DFT results

PET-OMAD-S (machine-learned potential) predicts that In3GaN4 [R3m, no. 160] has a volume per atom of 14.5 Å3/atom. PBE+D3(BJ) predicts that the Te_W[0] defect (next to 6 S) in WSTe [P-6m2, no. 187] (24-atom cell) has a mean radial displacement of the defect's first coordination shell (positive outward) of 0.138 Å and a maximum displacement of a host atom from its unrelaxed position of 0.144 Å. DFT (PBE) predicts that AlVO4 [P63mc, no. 186] has a calculated max. energy gap near E_F of 3.282 eV and a calculated gap between the highest occupied and lowest unoccupied levels of 3.282 eV. DFT (PBE) gives the In3Ga2P5(100) surface [I-4m2, no. 119] (4.1 Å film) a surface energy per unit area of 0.49 J m⁻².